HSE06 on r2SCAN geometries run on low-density amorphous structure of InGaZnO₄ at 5.24 grams per cubic centimetre, O atom (bonded to 2 In, 1 Ga and 1 Zn; 2.69 Å from the defect) at an O vacancy (charge 0; the missing O was bonded to 2 In and 2 Zn; nearest metals In at 2.1 Å, In at 2.1 Å, Zn at 2.5 Å, Zn at 2.6 Å and Ga at 3.7 Å) (remark: such values missed their lab check; a learned potential made the glass; includes a lasting rearrangement of the glass) finished: ¹⁷O quadrupolar coupling constant C_Q = 3.11 MHz
transition-state theory on r2SCAN+rVV10 run on a-SiO₂ with an OH site density of 4.1 sites/nm², reaction O-H* + HfCp2Cl2 → O-Hf(C5H5)Cl2* + CpH (HfCp2Cl2 = dichlorobis(cyclopentadienyl)hafnium) at a full inhibitor layer of bis(dimethylamino)dimethylsilane (bound by SiMe2(NMe2)2 + H* → SiC4H12N* + C2H7N; 2.1 per nm²), less one molecule per cell,, 1.45 nm² slab cell, gas phase at 10 Pa (remark: not checked against measurements; one patch of a glass that a learned potential made; the reference layer relaxed to a lower form; the slab has a lower form; with estimated vibrations) finished: log10 of the forward prefactor in s⁻¹ at 250 °C, with the adsorbed state as the initial state = 12.3, common logarithm of the forward reaction rate coefficient (per second, from the adsorbed state) at 250 °C = -1.1
HSE06 run on zirconium orthosilicate (space group I4₁/amd), point defect Hᵢ, lowest-energy structure taken separately for each charge (remark: not checked against measurements) finished: Fermi level above EV at which the stable charge state changes between +1 and -1, for a hydrostatic volume change of -1.5% = 4.759 eV, Fermi level above EV at which the stable charge state changes between +1 and -1, for a hydrostatic volume change of +1.5% = 4.739 eV, thermodynamic transition level ε(+1/-1) relative to the valence band maximum under -2% biaxial strain in the (001) plane = 4.691 eV, thermodynamic transition level ε(+1/-1) relative to the valence band maximum under +2% biaxial strain in the (001) plane = 4.794 eV, ε(+1/-1) − E_VBM for the lowest-energy orientation under [100] uniaxial stress at -1% strain = 4.742 eV, ε(+1/-1) − E_VBM for the lowest-energy orientation under [100] uniaxial stress at +1% strain = 4.769 eV
vdW-DF2 run on MeSH adsorbed on bare Rh(111), coverage 1.01 per nm², reacted: split into CH3S (on Rh) and H (on Rh), 1 S-H bond opened (remark: the same calculation in r2SCAN+rVV10 missed its lab check; other products may be lower) finished: reactive chemisorption energy, gas-phase reference (negative = exothermic) = -1.50 eV
r2SCAN ΔSCF on r2SCAN+rVV10 geometries run on HfO₂ (amorphous, 6.7 surface OH per nm²), surface Hf atom (bonded to 6 O, and to F of the adsorbate; 3.1 Å below the adsorbate-free surface's top heavy atom) beside intact adsorbed WF6, 0.84 nm⁻² coverage (remark: its lab check passed, but had no case like this; one small patch, and a learned potential made the glass; partly dissociated, with a bond stretched by over 18%; a bond of the surface opens; less sure for a transition metal in a compound) finished: XPS chemical shift of Hf 4f7/2 from the substrate component = 0.73 eV, initial-state contribution to the substrate-referenced hafnium 4f7/2 binding-energy shift = 0.62 eV, final-state component of the Hf 4f7/2 CLS (referenced to the substrate line) = 0.11 eV
rev-vdW-DF2 run on CH₃C(CH₂)OH adsorbed at the Si-terminated (011) face of MnP-structured RhSi, with axes b < a < c finished: shortest C-Si distance (adsorbate C, surface Si) = 2.08 angstrom, longest intra-adsorbate C-C bond length = 1.48 angstrom, internal C-O bond length of the adsorbate = 1.31 angstrom
r2SCAN+rVV10//rev-vdW-DF2 run on reaction cyclo[C(CHCH₂)CHCHCHCH]* → cyclo[C(CHCH)CHCHCHCH]* + H* on Al-terminated RuAl(100) (remark: the same calculation in rev-vdW-DF2 missed its lab check) finished: activation energy from the adsorbed reactant = 1.25 eV
transition-state theory on r2SCAN+rVV10 run on clean tungsten (110) surface, Mo(CO)6 adsorbed on a full inhibitor layer of trimethoxy(propyl)silane (bound by Si(nPr)(OMe)3 → SiC5H13O2* + CH2O* + ½ H2; 2.0 per nm²), cell footprint 1.48 nm² (remark: not checked against measurements; with estimated vibrations) finished: Arrhenius desorption activation energy of the intact molecule at 250 °C = 0.52 eV, log10 of the pre-exponential for desorption of the adsorbed molecule without reaction, in s⁻¹, at 250 °C = 16.4, log10 of the first-order rate constant for molecular desorption in s⁻¹ at 150 °C = 10.2, log10 of the first-order rate constant for molecular desorption in s⁻¹ at 250 °C = 11.4, log10 of the first-order rate constant for molecular desorption in s⁻¹ at 350 °C = 12.2